RPBE-D3//r2SCAN+rVV10 predicts that SiHMe3 adsorbed on hydroxylated β-Ga2O3(010), with 5.8 terminal OH and 5.8 bridging OH per nm² (coverage 0.73 per nm², intact) (remark: not checked against measurements) has an adsorption energy (negative if bound) of -0.58 eV.

r2SCAN+rVV10//rev-vdW-DF2 gives MoCp2Cl2 adsorbed on Mo(110) precovered with 11.4 O per nm² (1.75 nm² cell) (remark: the same calculation in rev-vdW-DF2 missed its lab check on clean surfaces; the layer has a lower arrangement that the search missed) an adsorption energy E_ads (negative = bound) of -3.06 eV.

ωB97M-V//r2SCAN+rVV10 gives AsH3 on Ge(100)-(2×1) bearing an OH–H pair on every dimer in the same-side (non-alternating) arrangement along the row (coverage 0.78 per nm², intact) (remark: not checked against measurements) an adsorption energy (negative if bound) of -0.33 eV.

r2SCAN+rVV10//rev-vdW-DF2 gives Al(C2H5)2(dmap) adsorbed on Al-terminated NiAl(100) (dmap: 1-dimethylamino-2-propoxide) (remark: the same calculation in rev-vdW-DF2 missed its lab check) an adsorption energy E_ads (negative = bound) of -2.51 eV and an E_form (ref. Al(s), CH4(g), H2O(g), NH3(g), H2(g)) of 4.06 eV.

RPBE-D3//r2SCAN+rVV10 gives Hf(NEtMe)4 adsorbed on Si(111), with one Cl on each top Si atom (coverage 0.65 per nm², intact) (remark: not checked against measurements; the gap nearly closes, so it's sensitive to the cell and method) an adsorption energy (negative if bound) of -0.64 eV.

rev-vdW-DF2 predicts that MoO2Cl on the Si-terminated (110) surface of Mo3Si precovered with 11.8 O/nm² (1.35 nm² cell) (remark: this method missed its lab check on clean surfaces; the surface itself rearranges; the layer rearranges into a higher form than its reference, and a lower one may exist; the layer has a lower arrangement that the search missed) has an adsorption energy E_ads (negative = bound) of -3.79 eV.

optB88-vdW//rev-vdW-DF2 predicts that AlH3(N(CH3)3) on O-precovered Ru(0001), 9.8 O per nm² (1.02 nm² cell) (remark: the same calculation in rev-vdW-DF2 missed its lab check on clean surfaces; it may split as it lands) has an adsorption energy E_ads (negative = bound) of -3.52 eV and a change in adsorption energy relative to the clean surface (positive = weaker binding) of 0.45 eV.

RPBE-D3//r2SCAN+rVV10 gives pyridine adsorbed on β-Si3N4(0001) with 6.0 Si-H and 6.0 NH per nm² (coverage 0.67 per nm², intact) (remark: not checked against measurements) an adsorption energy (negative if bound) of -0.52 eV.

ωB97M-V//r2SCAN+rVV10 gives aniline adsorbed on fluorinated monoclinic ZrO2(001), with 7.5 bridging F per nm² (coverage 0.93 per nm², intact) (remark: not checked against measurements) an adsorption energy (negative if bound) of -1.63 eV.

r2SCAN+rVV10//rev-vdW-DF2 gives Ir(acac)(CO)2 adsorbed on Ir(211) precovered with 7.7 O per nm² (1.82 nm² cell, acac: acetylacetonate) (remark: the same calculation in rev-vdW-DF2 missed its lab check on clean surfaces; an adsorbed state may be short-lived; it may split as it lands) an adsorption energy E_ads (negative = bound) of -2.25 eV and a change in adsorption energy relative to the clean surface (positive = weaker binding) of 2.84 eV.

r2SCAN+rVV10//rev-vdW-DF2 predicts that ring fragment cyclo[C(CH2)CHCHCHCH] on Al-terminated D0_23-ZrAl3(110) (remark: the same calculation in rev-vdW-DF2 missed its lab check) has an adsorption energy E_ads (negative = bound) of -2.10 eV and a formation energy with CH4(g) and H2(g) as reference states of 6.73 eV.

RPBE//rev-vdW-DF2 predicts that AlI3 adsorbed on Al/Sc-terminated Al3Sc(111) precovered with 5.2 I per nm² (1.16 nm² cell) (remark: the same calculation in rev-vdW-DF2 missed its lab check on clean surfaces; an adsorbed state may be short-lived) has an adsorption energy E_ads (negative = bound) of 1.14 eV and a change in adsorption energy relative to the clean surface (positive = weaker binding) of 2.42 eV.

r2SCAN+rVV10 predicts that CH4 adsorbed on Pt(111), with a quarter layer of O in fcc hollows (2×2) (coverage 0.94 per nm², intact) (remark: not checked against measurements) has an adsorption energy (negative if bound) of -0.26 eV.

rev-vdW-DF2 predicts that SiH3Cl(ads) on NiSi(111) (Ni/Si-terminated, precovered with Cp at 1.9 × 10¹⁴ cm⁻²) (1.54 nm² cell) (remark: this method missed its lab check on clean surfaces; an adsorbed state may be short-lived) has an adsorption energy E_ads (negative = bound) of -0.52 eV.

rev-vdW-DF2 predicts that Ni(dmap)2 adsorbed on Al-terminated Ni2Al3(10-11) (dmap: 1-dimethylamino-2-propoxide) (remark: this method missed its lab check) has an adsorption energy E_ads (negative = bound) of -5.39 eV and an E_form (ref. Ni(s), CH4(g), H2O(g), NH3(g), H2(g)) of 4.42 eV.

r2SCAN+rVV10 gives CO adsorbed on the clean Au(111) surface (coverage 0.86 per nm², intact) (remark: this method missed its lab check; the real surface's reconstruction is left out) an adsorption energy (negative if bound) of -0.52 eV.

optB88-vdW//rev-vdW-DF2 gives adsorbed SiHCl3 on tetragonal WSi2(112) (Si termination, 14.5 F/nm² preadsorbed) (1.24 nm² cell) (remark: the same calculation in rev-vdW-DF2 missed its lab check on clean surfaces; the surface itself rearranges; the layer rearranges into a lower form than its reference; the layer has a lower arrangement that the search missed; may include a further rebuilding of the surface) an adsorption energy E_ads (negative = bound) of -0.56 eV and a change in adsorption energy relative to the clean surface (positive = weaker binding) of -0.05 eV.

r2SCAN+rVV10 gives aniline adsorbed on hydroxylated α-Al2O3(0001), with 5.1 terminal OH and 5.1 bridging OH per nm² (coverage 0.73 per nm², intact) (remark: not checked against measurements; at best metastable, as a reacted form is lower in r2SCAN+rVV10; a bond of the surface opens) an adsorption energy (negative if bound) of -1.20 eV.

HSE06-D3//r2SCAN+rVV10 gives TaCl5 on the clean rutile TiO2(110) surface (coverage 0.87 per nm², intact) (remark: not checked against measurements; depends on the slab's thickness; at best metastable, as a reacted form is lower in r2SCAN+rVV10) an adsorption energy (negative if bound) of -1.15 eV.

optB88-vdW//rev-vdW-DF2 predicts that CH3I on Si-terminated Mo5Si3(110) (remark: the same calculation in rev-vdW-DF2 missed its lab check) has an adsorption energy E_ads (negative = bound) of -0.90 eV and a formation energy E_f with respect to gaseous CH4, HI and H2 of -0.27 eV.

RPBE//rev-vdW-DF2 predicts that atomic F on RuSi(110) (CsCl structure, Ru/Si termination) precovered with 3.1 Cl nm⁻² (0.97 nm² cell) (remark: the same calculation in rev-vdW-DF2 missed its lab check on clean surfaces) has an adsorption energy E_ads (negative = bound) of -4.27 eV and a change in adsorption energy relative to the clean surface (positive = weaker binding) of 0.04 eV.

r2SCAN+rVV10//rev-vdW-DF2 gives PtF4 adsorbed on Si-terminated PtSi(011) (axes b < a < c) precovered with 12.7 Pt per nm² (1.58 nm² cell) (remark: the same calculation in rev-vdW-DF2 missed its lab check on clean surfaces; the surface itself rearranges; the layer rearranges into a lower form than its reference; an adsorbed state may be short-lived; the layer is metastable) an adsorption energy E_ads (negative = bound) of -4.50 eV and a change in adsorption energy relative to the clean surface (positive = weaker binding) of 1.69 eV.

ωB97M-V//r2SCAN+rVV10 predicts that Ta(NMe2)5 adsorbed on GaN(0001), with OH on three in four of the top Ga atoms and H2O on the rest (coverage 0.95 per nm², intact) (remark: not checked against measurements; the slab has an unscreened polarization field; the surface is metastable, as it has a lower form) has an adsorption energy (negative if bound) of -0.89 eV.

rev-vdW-DF2 predicts that CF2* on clean W2N(001) (tetragonal, β-Mo2N prototype) (coverage 0.68 per nm², intact) (remark: the same calculation in r2SCAN+rVV10 missed its lab check; the surface is metastable, as it has a lower form; at best metastable, as a reacted form is lower in r2SCAN+rVV10) has an adsorption energy (negative if bound) of -2.84 eV.